optPBE-vdW run on monoclinic Bi2S3 (#11), using the Bi2Se3 cell parameters finished: onset of strong absorption (10 per μm) = 1.966 eV, reflectance at 589 nm = 41.94 %, refractive index at 589 nm = 4.562, extinction coefficient at 589 nm = 0.703, refractive index at 193 nm = 0.915, extinction coefficient at 193 nm = 1.345
HSE06 run on tetragonal Cu2CaGeSe4 (#82) finished: onset of strong absorption (10 per μm) = 2.179 eV, reflectance at 589 nm = 26.49 %, refractive index at 589 nm = 3.079, extinction coefficient at 589 nm = 0.339, refractive index at 193 nm = 2.168, extinction coefficient at 193 nm = 1.544
r2SCAN run on tetragonal AlLuLa2O6 (#87) finished: onset of strong absorption (10 per μm) = 4.794 eV, reflectance at 589 nm = 13.81 %, refractive index at 589 nm = 2.183, extinction coefficient at 589 nm = 0.000, refractive index at 193 nm = 2.790, extinction coefficient at 193 nm = 0.688
r2SCAN run on cubic ordered ZrAuAl0.25Ga0.75 (#215), under uniaxial strain of +1% in the [001] direction finished: onset of strong absorption (10 per μm) = 1.403 eV, reflectance at 589 nm = 52.69 %, refractive index at 589 nm = 5.282, extinction coefficient at 589 nm = 2.279, refractive index at 193 nm = 1.605, extinction coefficient at 193 nm = 2.054
PBEsol run on orthorhombic Zn5MgS6 (#21), -3% axial strain along [001] at fixed cross-section finished: onset of strong absorption (10 per μm) = 3.778 eV, reflectance at 589 nm = 20.59 %, refractive index at 589 nm = 2.661, extinction coefficient at 589 nm = 0.001, refractive index at 193 nm = 2.372, extinction coefficient at 193 nm = 2.198
PBE0-1/3 run on rhombohedral PbCaC2O6 (#148) finished: onset of strong absorption (10 per μm) = 7.272 eV, reflectance at 589 nm = 6.680 %, refractive index at 589 nm = 1.697, extinction coefficient at 589 nm = 0.000, refractive index at 193 nm = 1.993, extinction coefficient at 193 nm = 0.000
r2SCAN run on Cu2B2S3Se (Pc) finished: onset of strong absorption (10 per μm) = 3.051 eV, reflectance at 589 nm = 26.77 %, refractive index at 589 nm = 3.144, extinction coefficient at 589 nm = 0.002, refractive index at 193 nm = 2.600, extinction coefficient at 193 nm = 1.159
r²SCAN+D3(BJ) run on triclinic ordered HgSe0.75S0.25 (#2) finished: onset of strong absorption (10 per μm) = 2.586 eV, refractive index at 589 nm = 3.425, extinction coefficient at 589 nm = 0.183, refractive index at 193 nm = 1.156, extinction coefficient at 193 nm = 1.947
PBEsol+U run on orthorhombic ordered BeZnS0.5Te1.5 (#25), at 2 GPa finished: onset of strong absorption (10 per μm) = 3.132 eV, reflectance at 589 nm = 26.98 %, refractive index at 589 nm = 3.161, extinction coefficient at 589 nm = 0.040, refractive index at 193 nm = 1.689, extinction coefficient at 193 nm = 2.771
HSE06 run on β-PbO (#57), under uniaxial strain of +1% in the [010] direction finished: onset of strong absorption (10 per μm) = 3.509 eV, reflectance at 589 nm = 18.19 %, refractive index at 589 nm = 2.487, extinction coefficient at 589 nm = 0.000, refractive index at 193 nm = 1.895, extinction coefficient at 193 nm = 1.471 [measured: unstrained PbO (massicot, Pbcm): refractive index 2.61 (at 589 nm)]
PBE0 run on tetragonal SeO2 (#135), -3.6% axial strain along [100] at fixed cross-section finished: onset of strong absorption (10 per μm) = 6.118 eV, reflectance at 589 nm = 10.75 %, refractive index at 589 nm = 1.976, extinction coefficient at 589 nm = 0.000, refractive index at 193 nm = 2.895, extinction coefficient at 193 nm = 0.430 [measured: unstrained SeO2 (P42/mbc): refractive index 1.76 (at 589 nm)]
PBEsol run on Sr2LaTaO6 (R-3) finished: onset of strong absorption (10 per μm) = 4.487 eV, reflectance at 589 nm = 13.86 %, refractive index at 589 nm = 2.186, extinction coefficient at 589 nm = 0.000, refractive index at 193 nm = 1.995, extinction coefficient at 193 nm = 1.318
rev-vdW-DF2 run on trigonal SbSeBr (#156) finished: onset of strong absorption (10 per μm) = 1.800 eV, reflectance at 589 nm = 42.33 %, refractive index at 589 nm = 4.489, extinction coefficient at 589 nm = 1.003, refractive index at 193 nm = 0.805, extinction coefficient at 193 nm = 1.528
r2SCAN run on HfV2WO10 (P4) (remark: doubtful: the cell's symmetry or starting geometry may have kept it from a lower structure) finished: onset of strong absorption (10 per μm) = 3.354 eV
PBEsol run on orthorhombic ordered YGa2Sc0.5Al0.5N4 (#38) finished: onset of strong absorption (10 per μm) = 3.147 eV, reflectance at 589 nm = 24.19 %, refractive index at 589 nm = 2.934, extinction coefficient at 589 nm = 0.061, refractive index at 193 nm = 2.033, extinction coefficient at 193 nm = 1.992
PBE0 run on monoclinic Zr2TiS5Se (#8), -0.75% isotropic strain within the (001) plane finished: onset of strong absorption (10 per μm) = 2.519 eV, reflectance at 589 nm = 30.71 %, refractive index at 589 nm = 3.486, extinction coefficient at 589 nm = 0.029, refractive index at 193 nm = 2.428, extinction coefficient at 193 nm = 1.531
MS1 run on CN2OSe2 (P212121) finished: onset of strong absorption (10 per μm) = 1.875 eV, reflectance at 589 nm = 31.47 %, refractive index at 589 nm = 3.005, extinction coefficient at 589 nm = 1.224, refractive index at 193 nm = 1.527, extinction coefficient at 193 nm = 0.853
r2SCAN run on tetragonal MgPb4SeTe4 (#139) finished: onset of strong absorption (10 per μm) = 1.569 eV, reflectance at 589 nm = 58.00 %, refractive index at 589 nm = 5.728, extinction coefficient at 589 nm = 3.047, refractive index at 193 nm = 1.382, extinction coefficient at 193 nm = 1.422
mBJ run on CuPN2 (I-42d), -2.4% uniaxial strain along [001] finished: onset of strong absorption (10 per μm) = 3.646 eV, reflectance at 589 nm = 16.71 %, refractive index at 589 nm = 2.383, extinction coefficient at 589 nm = 0.000, refractive index at 193 nm = 2.008, extinction coefficient at 193 nm = 0.784
B3PW91 run on trigonal HfAl2MgO6 (#164) finished: onset of strong absorption (10 per μm) = 6.898 eV, reflectance at 589 nm = 7.753 %, refractive index at 589 nm = 1.772, extinction coefficient at 589 nm = 0.000, refractive index at 193 nm = 1.989, extinction coefficient at 193 nm = 0.124
LAK run on trigonal AlAsSiS (#156), biaxially strained by +1% in the (0001) plane, cell otherwise fixed finished: onset of strong absorption (10 per μm) = 3.148 eV, reflectance at 589 nm = 23.50 %, refractive index at 589 nm = 2.882, extinction coefficient at 589 nm = 0.000, refractive index at 193 nm = 2.451, extinction coefficient at 193 nm = 1.790
HSE06 run on wurtz-stannite ZnCu2SiS4, under uniaxial strain of +0.75% in the [001] direction finished: onset of strong absorption (10 per μm) = 4.183 eV, reflectance at 589 nm = 18.07 %, refractive index at 589 nm = 2.479, extinction coefficient at 589 nm = 0.000, refractive index at 193 nm = 2.659, extinction coefficient at 193 nm = 1.314
HSE06 run on calcite-type AlBO3 (R-3c) finished: onset of strong absorption (10 per μm) = 9.251 eV, reflectance at 589 nm = 6.375 %, refractive index at 589 nm = 1.675, extinction coefficient at 589 nm = 0.000
r2SCAN run on monoclinic ordered GeS0.5Se0.5Te (#3) finished: onset of strong absorption (10 per μm) = 1.808 eV, reflectance at 589 nm = 39.19 %, refractive index at 589 nm = 3.828, extinction coefficient at 589 nm = 1.368, refractive index at 193 nm = 1.728, extinction coefficient at 193 nm = 1.987